DFT (PBE) run on Ge3Si5C4 in Pm, +2.4% biaxial strain in the (100) plane finished: volume = 14 Å³/atom
SCAN run on HfGeSiO6 in P2 finished: calculated min. direct gap = 5.078 eV